Calculated properties

Cs2KSr2Cl7 (space group I4/mmm) was studied in r²SCAN+rVV10, where its electron mass (in the ab plane) equals 0.45 m_e and its electron mass (along c) equals 0.49 m_e.
Within r²SCAN, AmI3O9 (space group P2_1/c) is found to have an electron mass (along b) of 24 m_e.
Within r²SCAN+rVV10, RbBiCl4 (space group C2/c) is found to have an electron mass (at 16° from the normal to the bc plane) of 1.7 m_e and an electron mass (at 16° from c) of 6.6 m_e.
InCrS3 (space group P2_1/m) was studied in r²SCAN+rVV10, where its electron mass (along b) equals 0.67 m_e, its electron mass (along [10−1]) equals 0.71 m_e and its electron mass (at 17° from [101]) equals 23 m_e.